First-principles data

| compound | symmetry | case | method | remark | result |
|---|---|---|---|---|---|
| B-substituted Ge dangling-bond site (two Ge and one O back-bonds) near the HfO2/Ge(001) interface | - | distance from interface 2 0.3 Å, within Ge, underside (001) face adjoining HfO2 | HISS | one site in one model; one charge is only metastable; the same calculation in HSE06 missed its lab check | (0/-1) charge transition level above the Ge VBM 2.86 eV; (0/-2) charge transition level above the Ge VBM 2.07 eV; (-1/-2) charge transition level above the Ge VBM 1.29 eV |
| Sb/N co-substituted anatase TiO2 with 1 Sb on the Ti sublattice and 1 N on the O sublattice per 16 f.u. | - | most favorable arrangement found, cell and ions relaxed, space group Pm, axes referred to ideal anatase, a ≤ b | r2SCAN+rVV10 | not checked against measurements; includes local shifts around the defects | mean polar displacement Δ_Ti along a 0.000 Å; b component of the average Ti polar displacement 0.000 Å; average polar displacement of Ti along c 0.009 Å; point-charge polarization with formal ionic charges 1.4 μC/cm² |
| ferroelectric Pca2_1 HfO2(001) film sandwiched between Re(0001) electrodes under short-circuit conditions | - | single-domain film of 8 cation planes, atomically sharp contacts to hcp rhenium strained to match it, polarization with respect to the cubic fluorite phase | self-consistent HSE06 on r2SCAN+rVV10 geometries | the same calculation in HSE06 missed its lab check; the electrode is strained by up to 5.3%; a hybrid is unreliable in the metal | Schottky barrier for electrons Φ_Bn (P away from the contact) 1.82 eV; electron injection barrier at the electrode to which the polarization points 3.30 eV; hole barrier height for polarization directed away from the interface 4.40 eV; hole SBH at the interface on the head side of the polarization vector 2.91 eV |
| solid Fe(C18H26Si) (C18H26Si has SMILES CC1(C)C=C[C-]([Si](C)(C)[C-]2C=CC(C)(C)C=C2)C=C1) | - | molecular crystal, space group P21/c, 4 formula units per primitive cell | rev-vdW-DF2 | this method missed its lab check on differences between like compounds; this functional's sublimation energies depend on the pseudopotentials | energy of sublimation in the static-lattice approximation 106.8 kJ mol⁻¹; approximate solid-to-gas enthalpy change at 298 K (static energy change − 2RT) 101.8 kJ mol⁻¹; negative of the intermolecular contribution to the lattice energy (−U_inter) 110.1 kJ mol⁻¹; molecular relaxation energy (gas-phase minimum minus isolated molecule at its crystal geometry) -3.3 kJ mol⁻¹ |
| amorphous In-Zn-O with In:Zn = 2:1 | - | O atom (bonded to 3 In and 1 Zn; to 2 In and 2 Zn without the defect; 2.19 Å from the defect) at an O vacancy (charge +2; the missing O was bonded to 2 In and 2 Zn; nearest metals Zn at 2.0 Å, In at 2.2 Å, Zn at 2.3 Å, In at 2.4 Å and In at 3.6 Å) | LAK on r2SCAN geometries | such values missed their lab check; a learned potential made the glass; includes a lasting rearrangement of the glass | ¹⁷O quadrupolar coupling constant C_Q -3.05 MHz |
| monoclinic gallium oxide | - | Zn in an interstitial position (Zn_i), 1 × 10²⁰ defects per cm³ in the +2 charge state, phonon-carrier scattering not included, axes chosen so that b < c < a | r2SCAN + T-matrix and Boltzmann transport | this method missed its lab check on dopants that give free carriers; the defect's scattering is probably a little low | lattice thermal conductivity along the a axis at 300 K 10.4 W/m·K; b-axis lattice thermal conductivity κ_lat at 300 K 15.7 W/m·K; κ_lat normal to the ab plane at 300 K 13.6 W/m·K |
| the aqueous cleavage of the Si-O bond of Si(OH)F2-OH by HO2⁻ (keeping its O-O bond) | - | 3 further explicit waters, etchant at 1 mol/L, associative path | PBE0-D3(BJ)/SMD//B3LYP-D4 | this method missed its lab check | activation free energy at 25 °C (largest rise from the reactants or any earlier minimum, on or off the pathway) 87.4 kJ mol⁻¹; log10 of the Eyring rate constant per bond (s⁻¹) at 25 °C and 1 M etchant -2.5 |
| a-SnO2 | - | one H2O molecule, most stable site in a single supercell, center 1.91 Å from the nearest unperturbed host atom, shortest guest–host distance d(H–O) = 1.34 Å | r2SCAN on r2SCAN+rVV10 geometries | not checked against measurements; a learned potential made the glass; for the intact gas, which may also react with the glass | dissolution energy (referenced to the free gas, negative if favorable) -0.58 eV |
| ZnInGaO4 (indium gallium zinc oxide) | #160 | substitutional Ag impurity at the Ga site (Ag_Ga), ordered model, charge q = 0 | PBEsol (partly with r2SCAN force constants) + T-matrix | not checked against measurements; the real, disordered material conducts heat much less well | f_res,min from the phonon scattering phase shifts, sharp or broad resonance 2.3 THz |
| wurtzite aluminum nitride | - | Zn-Zn pair (Zn_Al–Zn_Al), most favourable atomic arrangement for each defect charge | DFT (r2SCAN) | the spin is unsure; its two charges lie on unlike sites or axes; one charge would lose its carrier to a band; not checked against measurements | transition level ε(1+/0) measured from the VBM -0.02 eV; dε(+1/0)/dP, referenced to the VBM -1 meV/GPa; d[E_C − ε(+1/0)]/dP 44 meV/GPa |
| bare Ru(0001) | - | C atom (in C7H9Ru; bonded to H, 2 C and Ru; one of 4 alike) of the adsorbed product of the step Ru(EtCp)2 → Ru(EtCp)* + EtCp*, coverage 0.99 per nm² | PBEsol ΔSCF on r2SCAN+rVV10 geometries | not checked against measurements; the product may have lower forms | core-level C 1s binding-energy shift (relative to C bonded to H, 2 C and Ru in gaseous Ru(EtCp)2, the lower in binding energy of 2 such, after adding the adsorbate-free surface's work function) -0.27 eV |
| β-Si3N4(0001) covered with NH2 (6.0 nm⁻²) and NH (6.0 nm⁻²) | - | band of the twist of CH2 bonded to C and N (the higher in wavenumber of 2 such; one mode per cell) at the reacting site before the step N-Hf(NH2)(NEtMe)2* + NH3 → N-Hf(NH2)2(NEtMe)* + HNEtMe (earlier: Hf(NEtMe)4 binds at N-H and loses NEtMe as HNEtMe, then NH3 replaces the grafted group's NEtMe with NH2, releasing HNEtMe), A_cell = 1.5 nm² | rev-vdW-DF2 | such values missed their lab check in r2SCAN+rVV10 | harmonic frequency 1290 1/cm |
| rutile titanium dioxide | #136 | substitutional Pt impurity at the Ti site (Pt_Ti), charge +1, spin 1/2, about C1 symmetry, nucleus: Ti with 6 O at 1.82 to 2.12 Å, 2.12 Å from the atom with the most spin | hybrid DFT (HSE06) | hardly checked against measurements for such a metal | principal titanium-47 hyperfine parameter closest to zero 1.67 MHz; ⁴⁷Ti hyperfine matrix eigenvalue with the second-largest absolute value 2.09 MHz; ⁴⁷Ti principal hyperfine coupling constant (largest in magnitude) 2.23 MHz; core spin-polarisation contribution to the ⁴⁷Ti Fermi contact term -0.58 MHz |
| Q³ α-cristobalite SiO2(101) surface (4.9 SiOH nm⁻²) | - | band of the Si-O stretch of OH bonded to Si (the higher in wavenumber of 2 such; one mode per cell) at the reacting site before the step Hf-O-H* + SiMe3(NMe2) → Hf-O-SiMe3* + HNMe2 (earlier: HfCl4 binds at O-H and loses Cl as HCl, then H2O replaces the grafted group's Cl with OH, releasing HCl (three times)), A_cell = 1.6 nm² | rev-vdW-DF2 | such values missed their lab check in r2SCAN+rVV10 | harmonic frequency 926 1/cm |
| amorphous In-Zn-O with In:Zn = 1:1 | - | O atom (bonded to 1 In and 3 Zn; 3.21 Å from the defect) at an O vacancy (charge 0; the missing O was bonded to 3 In; nearest metals In at 2.0 Å, In at 2.3 Å, In at 2.6 Å, Zn at 3.2 Å and Zn at 3.3 Å) | DFT (r2SCAN) | such values missed their lab check; a learned potential made the glass; it may ionize in a larger cell | ¹⁷O quadrupolar coupling constant C_Q -1.86 MHz; EFG asymmetry parameter η 0.77 |
| alpha-quartz germanium dioxide | - | substitutional Hf impurity at the Ge site (Hf_Ge), charge +1, spin 1/2, about C1 symmetry, nucleus: Ge with 4 O at 1.73 to 1.76 Å, 3.59 Å from the atom with the most spin | hybrid DFT (HSE06) | the isotropic part lacks core polarization | ⁷³Ge hyperfine principal value A_1 (ordered by increasing magnitude) 1.15 MHz; germanium-73 hyperfine tensor eigenvalue with the middle absolute value 1.30 MHz; largest-magnitude principal value of the ⁷³Ge hyperfine tensor 1.34 MHz |